{"compound": "InGaZnO₄ quenched into the amorphous state at 270 K ps⁻¹", "system": "metal atom (of those within 4 Å) whose 1s level changes most at interstitial H (charge +1)", "method": "r²SCAN", "remark": "such values missed their lab check; a learned potential made the glass; some sites include a lasting rearrangement of the glass", "mean absolute ⁶⁷Zn NQCC (C_Q) across 12 sites where that atom is Zn [MHz]": 34.5, "min abs(C_Q) of ⁶⁷Zn over 12 sites where the atom is Zn [MHz]": 16.1, "highest absolute value of C_Q(⁶⁷Zn) across 12 Zn-occupied sites [MHz]": 52.2, "SD (1σ) of abs(C_Q) for ⁶⁷Zn over 12 Zn sites [MHz]": 12.1, "size of the quadrupole coupling C_Q of ⁶⁷Zn (mean over the 4 sites where it's bonded to 3 O) [MHz]": 48.3, "size of the quadrupole coupling C_Q of ⁶⁷Zn (mean over the 7 sites where it's bonded to 4 O) [MHz]": 29.3}